DFT results

Crystal, Space group, Case, measured, Theory, Remark, Average electron effective mass [m_0]
RbHg2ScTe4 (rubidium mercury scandium telluride), "I222, No. 23", +0.75% [010]/[100] shear strain, -, PBEsol, -, 0.48
Na2LiSbS4, "I-4, No. 82", -, -, LDA, doubtful, 0.86
silicon tetrafluoride (SiF4), "C2/c, No. 15", -, -, rev-vdW-DF2, -, 0.64
In2O3, C2/m, -3% biaxial strain in the (001) plane, unstrained In2O3 (Ia-3): electron mass = 0.3 m_e (crystalline), r2SCAN, -, 0.17
YAgSe2 (yttrium silver selenide), "C2/m, No. 12", -, -, GLLB-SC, -, 0.23
NaInHfF6 (sodium indium hafnium fluoride), "P312, No. 149", +2% isotropic strain within the (10-10) plane, -, r2SCAN, -, 0.74
scheelite strontium tungstate, "I41/a, No. 88", +4.5% [001]/[100] shear strain, -, r2SCAN, -, 3.04
Li2KAsI6, R-3, -, -, HSE06, doubtful, 2.10
post-perovskite magnesium metagermanate, "Cmcm, No. 63", -0.5% isotropic strain within the (001) plane, -, optB88-vdW, -, 0.29
SrCa2MoN4 (strontium calcium molybdenum nitride), "Pmn21, No. 31", -, -, PBEsol, -, 0.92
CsKIn2F6 (cesium potassium indium fluoride), "R3, No. 146", +2.4% isotropic strain within the (10-10) plane, -, r2SCAN, doubtful, 0.81
Ga3AlSe2S2, "P3m1, No. 156", -, -, r2SCAN+D3(BJ), -, 0.51
La4PdO7 (lanthanum palladium oxide), "C2/m, No. 12", -3% uniaxial strain parallel to [100], -, r2SCAN, doubtful, 0.48
KVCl6 (potassium vanadium chloride), "F-43m, No. 216", -2% uniaxial strain parallel to [111], -, r2SCAN, doubtful, 1.86
C22H14N2, P21/c, at 1 GPa, -, r2SCAN+rVV10, -, 1.39
CH6BF4N3, "R3m, No. 160", pressure: 1 GPa, -, r2SCAN, -, 2.20
1T-SnSe2, P-3m1, -, "electron mass = 0.4 m_e (single crystal, effective mass, n-type, uncertainty 0.2)", MS-PBEl, -, 0.38
cesium sodium scandium chloride double perovskite, -, -2% isotropic strain within the (001) plane, -, r2SCAN, doubtful: the result may have an error that comes from the set-up or the analysis, 2.76
KLi2InF6 (potassium lithium indium fluoride), "R-3, No. 148", -, -, r2SCAN, -, 0.73
InGaAl5P7 (indium gallium aluminum phosphide), "R3m, No. 160", +1% isotropic strain within the (0001) plane, -, PBEsol, -, 0.34
FeN3O3Br, P63mc, -, -, r2SCAN+D3(BJ), doubtful, 6.60
GaBNP, "C2/m, No. 12", -, -, MGGAC, -, 0.45
rhombohedral Se, R-3, at 3 GPa, -, HSE06+D3, -, 0.31
CaBr2, R-3m, -, -, LDA, -, 0.91
LaAlAs2O6, "R-3, No. 148", -, -, HSE06, -, 1.03
Sr2Sc2O5 (strontium scandium oxide), "P4/mmm, No. 123", -1% uniaxial strain parallel to [100], -, mBJ, -, 0.88
CsMnSb, P4/nmm, -, -, PBEsol, doubtful, 0.57
Ga4AlSb2As3, "Imm2, No. 44", -, -, AK13, -, 0.08
K3Rb3H4F2, "C2, No. 5", -, -, PBEsol, -, 0.63
C20H16Br2, "P-1, No. 2", pressure: 4.5 GPa, -, r2SCAN+D3(BJ)+SOC, -, 1.14
HgB2GeO6, "R-3, No. 148", -1.5% isotropic strain within the (11-20) plane, -, r2SCAN, -, 0.49
SrPbCl6 (strontium lead chloride), "R-3m, No. 166", in the unit cell of SrPtCl6, -, mTASK, -, 0.21